Calculated properties

o-Ni4B3 by r2SCAN => net moment 0.0 μB per atom
tantalum nitride (Ta3N2) (I4/mmm, #139) by r2SCAN => net moment 0.0 μB per atom
Cr-Ni-In compound Cr2NiIn (R-3m, #166) by r2SCAN => net moment 0.0 μB per atom
SrNbVO6 (P21/c) by r²SCAN+rVV10 => net moment 0.0 μB per atom